Calculated properties

Ti on Hf's site next to interstitial H in HfO2 (Pca21) (charge +2, spin 1/2, about C1 symmetry, nucleus: Hf with 7 O at 2.03 to 2.23 Å, 3.17 Å from the atom with the most spin) was studied in PBEsol on HSE06 geometries (remark: hardly checked against measurements for such a metal; the electron may be partly the host's own; the isotropic part lacks core polarization), where its isotropic ¹⁷⁷Hf hyperfine coupling a equals -5.58 MHz and its axial ¹⁷⁷Hf hyperfine coupling b (A∥ = a + 2b) equals -0.14 MHz.